{"compound": "amorphous InGaZnO₄", "system": "Zn atom (bonded to 5 O at 1.93 to 2.25 Å), sample 3, generated by quenching, no defect introduced", "method": "HSE06 on r²SCAN geometries", "remark": "such values missed their lab check; a learned potential made the glass", "⁶⁷Zn NMR quadrupolar coupling parameter C_Q [MHz]": -32.2}
{"compound": "amorphous indium zinc oxide with an atomic In:Zn ratio of 1:3", "system": "Zn atom (bonded to 4 O; 2.99 Å from the defect) at an O vacancy holding two H (charge +2; as one H on metal and a hydroxyl; the missing O was bonded to 1 In and 3 Zn; nearest metals Zn at 1.9 Å, Zn at 1.9 Å, In at 2.4 Å, Zn at 2.5 Å and Zn at 3.0 Å)", "method": "LAK on r²SCAN geometries", "remark": "such values missed their lab check; a learned potential made the glass", "⁶⁷Zn NMR quadrupolar coupling parameter C_Q [MHz]": -21.7}
{"compound": "amorphous indium zinc oxide with an atomic In:Zn ratio of 1:5", "system": "Zn atom (bonded to 4 O; 3.76 Å from the defect) at an O vacancy holding two H (charge 0; as two H on metals; the missing O was bonded to 3 In; nearest metals In at 2.0 Å, In at 2.3 Å, In at 2.8 Å, Zn at 3.5 Å and Zn at 3.6 Å)", "method": "LAK on r²SCAN geometries", "remark": "such values missed their lab check; a learned potential made the glass", "⁶⁷Zn NMR quadrupolar coupling parameter C_Q [MHz]": -20.3}
{"compound": "amorphous In-Ga-Zn-O (In:Ga:Zn = 1:3:6)", "system": "Zn atom (bonded to 4 O at 1.94 to 2.02 Å) (the lower in coupling of 2 such), sample 3, generated by quenching, no defect introduced", "method": "HSE06 on r²SCAN geometries", "remark": "such values missed their lab check; a learned potential made the glass", "⁶⁷Zn NMR quadrupolar coupling parameter C_Q [MHz]": -18.2}